Computed values

When Cs3RbPd2Te2Se2 [P1] is calculated with r²SCAN (remark: doubtful: the k-mesh, or the interpolation on it, may be too coarse), the static dielectric constant κ is 10.
We ran r²SCAN on Na2HPS4 [Cm] and found that its static dielectric constant κ is 6.
When InAl4Sb5 [Imm2] is calculated with GGA-PBEsol (remark: doubtful), the static dielectric constant κ is 14.
When La2Y2O4TeSe [Amm2] is calculated with GGA-PBEsol, the static dielectric constant κ is 27.
When Ga5P3As2 [C2] is calculated with r²SCAN, the static dielectric constant κ is 12.
When RbLiCdS2 [I-4m2] is calculated with GGA-PBEsol, the static dielectric constant κ is 11.
When Al2Se5 [I4/m] (-1% uniaxial strain along [100]) is calculated with r²SCAN, the static dielectric constant κ is 22.
When KBeP [P63/mmc] is calculated with GGA-PBEsol (remark: doubtful), the static dielectric constant κ is 10.
We ran r²SCAN on LaLuY2O6 [Pm] (+1% uniaxial strain along [100], other dimensions held) and found that its static dielectric constant κ is 21.
When Sc2S3 [R-3] (at 1.5 GPa) is calculated with r2SCAN+D3(BJ), the static dielectric constant κ is 18.
We ran r²SCAN on NaLi2AcP2 [P-3m1] (-4.5% biaxial strain in the (0001) plane, other dimensions held) and found that its static dielectric constant κ is 20.
When KNaPH [P3m1] is calculated with r2SCAN+D3(BJ)-ATM, the static dielectric constant κ is 11.
When Mg2Cd3S5 [Imm2] (+2% biaxial strain in the (100) plane, other dimensions held) is calculated with GGA-PBEsol, the static dielectric constant κ is 9.
We ran GGA-PBEsol on Na2CaGeCl6 [R3] (at 0.5 GPa) and found that its static dielectric constant κ is 11.
We ran GGA-PBEsol on beta-PtI2 (remark: doubtful: differences from other cells or methods may come from unequal k-meshes, smearings or other settings) and found that its static dielectric constant κ is 13.
When Li2SrSe2 [P-3m1] is calculated with r²SCAN, the static dielectric constant κ is 9.
When K2MgH3F [Immm] (at 4.5 GPa) is calculated with r²SCAN, the static dielectric constant κ is 6.
When RbClF6 [R-3m] is calculated with GGA-PBEsol (remark: doubtful: two programs disagree under PBEsol), the static dielectric constant κ is 10.
We ran r²SCAN on Ba2ScO3Cl [P4/nmm] and found that its static dielectric constant κ is 16.
When HfZr2SiO8 [I-42m] (at 5 GPa) is calculated with r²SCAN, the static dielectric constant κ is 20.
When LuZnPO [R-3m] (-2.4% uniaxial strain along [1-100]) is calculated with GGA-PBEsol (remark: doubtful), the static dielectric constant κ is 19.
When Mg2Hf2GeO8 [C2] is calculated with r2SCAN+D3(BJ)-ATM, the static dielectric constant κ is 14.
When ScTaO4 [C2/c] is calculated with r²SCAN, the static dielectric constant κ is 26.
When Ga4Se3S5 [P1] is calculated with GGA-PBEsol (remark: doubtful), the static dielectric constant κ is 13.
When Ga4SiO4 [I-4] is calculated with GGA-PBEsol, the static dielectric constant κ is 11.
We ran GGA-PBEsol on SrPtSe6 [P-1] (remark: doubtful) and found that its static dielectric constant κ is 24.
When Sn2PAs [R3m] is calculated with GGA-PBEsol (remark: doubtful), the static dielectric constant κ is 12.
We ran SOGGA11 on B3 BeSe (at 20 GPa) and found that its static dielectric constant κ is 8.
We ran r2SCAN+D3(BJ) on SrO2 [Cmcm] and found that its static dielectric constant κ is 6.
When MgCdZnS3 [Imm2] is calculated with GGA-PBEsol, the static dielectric constant κ is 8.
We ran r²SCAN on InAl5N4As2 [R3] (+2.4% biaxial strain in the (0001) plane) and found that its static dielectric constant κ is 13.
When AlSiCN [P3m1] is calculated with GGA-PBEsol, the static dielectric constant κ is 10.